formula & symmetry & case & functional & remark & result \\
\hline
PtCu4Al2 & R3m & +1.6% uniaxial strain along [0001] & EAM (force field) & - & E(ε) − E(0) 1.391 meV/atom; uniaxial stress (tension positive) 2.017 GPa \\
In$_6$La & P4/nbm & uniaxially strained by -1.5% along [100] & GGA-PBEsol & doubtful & E(ε) − E(0) 1.784 meV/atom \\
BiSbTe3 & - & sheet, +3% biaxial strain in its plane & PBE+D3 & - & E(ε) − E(0) 14.00 meV/atom; average in-plane stress (tensile positive) 2.137 N/m \\
CaF$_2$ & Fm$\bar{3}$m & uniaxially strained by +2% along [001] & revPBE+D3(BJ) & - & E(ε) − E(0) 2.465 meV/atom; uniaxial stress (tension positive) 2.662 GPa \\
2H-Se$_2$W & P6$_3$/mmc & (0001) in-plane biaxial strain of +1.2% & PET-OMAD-S+D3(BJ) (machine-learned potential) & - & E(ε) − E(0) 4.309 meV/atom; average in-plane stress (tensile positive) 2.992 GPa \\
SSeSn & P6$_3$mc & (0001) in-plane biaxial strain of +1.6% & LDA & - & E(ε) − E(0) 4.908 meV/atom; average in-plane stress (tensile positive) 2.090 GPa \\
ordered K$_{0.5}$Na$_{0.5}$BiHf$_2$O$_6$ & Pmm2 & (100) in-plane biaxial strain of +1% & SevenNet-l3i5 (machine-learned potential) & - & E(ε) − E(0) 2.103 meV/atom; average in-plane stress (tensile positive) 2.323 GPa \\
Co$_3$Ni$_2$Si$_{10}$ & C2/m & (001) in-plane biaxial strain of -1.2% & MACE-MPA-0 (machine-learned potential) & - & E(ε) − E(0) 2.916 meV/atom; average in-plane stress (tensile positive) -2.994 GPa \\